Computed values

## AbbA CbA structure of the antiparallel (AP) bilayer with HfS$_2$ above GaS, atomic planes listed from the bottom, A/B/C for anions, layers strained to share one in-plane unit cell
r²SCAN+rVV10 results
remark: not checked against measurements
stacking energy relative to AbbA BaC: -10.35 meV per unit cell
vertical distance between the nearest atomic planes of adjacent layers: 3.078 angstrom
electrostatic potential difference (vacuum above minus vacuum below): -29.3 mV
interlayer shear mode of rigid layers: 16.7 cm-1
LB mode frequency (rigid-layer approximation): 30.6 cm-1
interlayer charge transfer (electrons moved from the lower to the upper layer): 0.53 ×10¹² cm⁻²

## an antiparallel bilayer of PtSe2 on GaSe in AbbA AcB stacking, sites lettered from the bottom, anions in capitals, strained to a common lattice
HSE06-D3(BJ) on r²SCAN+rVV10 geometries results
remark: not checked against measurements; sensitive to the layer spacing, which this method didn't relax
stacking energy relative to AbbA BaC: 125.53 meV per unit cell

## antiparallel bilayer of HfSe2 on GaSe midway between AbbA BaC and AbbA CbA stacking, atomic planes listed from the bottom, A/B/C for anions, layers strained to share one in-plane unit cell
HSE06-D3(BJ) on r²SCAN+rVV10 geometries results
remark: not checked against measurements; sensitive to the layer spacing, which this method didn't relax
stacking energy relative to AbbA BaC: 10.45 meV per unit cell

## antiparallel bilayer of ZrS2 on GaSe with its upper layer shifted 1/6 of the cell's long diagonal from AbbA AcB stacking, sites lettered from the bottom, anions in capitals, strained to a common lattice, AbbA BaC is at 1/3
r²SCAN+rVV10 results
remark: not checked against measurements
stacking energy relative to AbbA BaC: 35.12 meV per unit cell
vertical distance between the nearest atomic planes of adjacent layers: 3.495 angstrom
electrostatic potential difference (vacuum above minus vacuum below): -100.9 mV